{"formula": "Y₂SeS₂", "sg": "Immm, orthorhombic", "xc": "r2SCAN+rVV10", "electron density of states mass [m_e]": 0.59, "effective density of conduction states at 300 K [per cm³]": 1.1e+19, "distance to the next conduction band [eV]": 1.09, "hole mass [m_e]": 0.75, "hole density of states mass [m_e]": 1.5, "effective density of valence states at 300 K [per cm³]": 4.5e+19}
{"formula": "Y2IrPdIn4", "sg": "Amm2", "xc": "r²SCAN", "width of hyperbolic range [eV]": 0.00, "mean interband ε2 from 800 to 2500 nm": 29}
{"formula": "MgSnO₃ (magnesium metastannate)", "sg": "I4/mcm, tetragonal", "xc": "r2SCAN shifted to the HSE06 gap", "onset of direct absorption at 1 per μm [eV]": 3.58, "calculated onset above band gap [eV]": 0.29, "onset of direct absorption at 10 per μm [eV]": 5.04, "direct absorption at 589 nm [per μm]": 0.00, "efficiency of an ideal solar cell 0.5 μm thick by direct absorption [%]": 0.8}
{"formula": "FeCuIO₆", "sg": "Pc, monoclinic", "xc": "r2SCAN shifted to the HSE06 gap", "refractive index at long wavelengths": 2.33, "electronic permittivity": 5.43, "refractive index at 589 nm": 2.51, "birefringence at long wavelengths": 0.056, "birefringence at 589 nm": 0.038, "Abbe number": 6.8}